## AsP3Sc8Te4 (R-3m)
r²SCAN results
colour CIELAB (L*): 64
colour CIELAB (a*): 2
colour CIELAB (b*): 1
colour CIELAB (C*): 2

## CoCsHfS3 (P2_1/m)
r²SCAN results
nearest neighbours (Co–S): 2.29 Å
nearest neighbours (Hf–S): 2.50 Å
nearest neighbours (Cs–S): 3.45 Å

## OZr2 (P4_2/mnm)
r²SCAN results
permittivity at 633 nm (ε1): 7.4
permittivity at 633 nm (ε2): 19

## VCl3·6H2O (P2_1/c)
r2SCAN+U+rVV10 results
hole mass (at 8° from the normal to the bc plane): 8.0 m_e
hole mass (at 8° from c): 12 m_e
hole mass (along b): 19 m_e

## C10H28Cl4N4O4 (P-1)
HSE results
calculated least direct gap: 7.06 eV
calculated band gap with spin-orbit coupling: 7.00 eV

## Ca8In2SiN4 (Ibam)
r²SCAN results
energy above hull: 0.0 meV/atom
cohesive energy: 4.03 eV/atom
density: 3.11 g/cm³

## C3GdNa3O9 (Ama2), 155Gd Mössbauer spectroscopy
r²SCAN results
isomer shift against a source in SmPd3 (Gd): 0.61 mm/s
quadrupole coupling (Gd): -1.27 mm/s
field gradient Vzz (Gd): -2.88 ×10²¹ V/m²
field gradient's asymmetry (Gd): 0.45

## Ba2CuZn2 (C2/m)
r²SCAN results
interband ε2 (3 eV): 5.2
interband ε2 (5 eV): 3.3

## Ru5V4Zn (P4/mmm)
r²SCAN results
volume: 13.4 Å³/atom

## F2S3SnSr2 (Pnma)
r²SCAN results
electron effective mass: 0.89 m_e

## IrO6SrTi (P312)
r²SCAN results
hole mass (in the ab plane): 13 m_e
hole mass (along c): 11 m_e

## Ba5(AsO4)3Cl (P63/m)
HSE results
calculated least direct gap: 6.16 eV
calculated band gap with spin-orbit coupling: 6.15 eV

## Ge4SeSnTe4 (R3m)
r2SCAN+rVV10 shifted to the HSE06 gap results
refractive index at long wavelengths: 5.64
electronic permittivity: 31.8
refractive index at 589 nm: 5.79
birefringence at long wavelengths: 0.435
birefringence at 589 nm: 0.610
onset of direct absorption at 1 per μm: 0.89 eV

## Ba3In2Pt (C2/c)
r²SCAN results
field gradient Vzz (In): -10.1 ×10²¹ V/m²
field gradient's asymmetry (In): 0.31
quadrupole coupling size (In): 188 MHz
highest NQR line (In): 31.1 MHz

## Ce2CsO12P3 (R-3c)
r²SCAN results
electrons per atom (filled shells, P 3p): 1.0
band centre from the valence band top (filled shells, P 3p): -4.54 eV
electrons per atom (filled shells, O 2p): 4.9
band centre from the valence band top (filled shells, O 2p): -2.26 eV

## Ag2GeHgSe2Te2 (Fmm2)
r2SCAN+rVV10 results
density: 6.49 g/cm³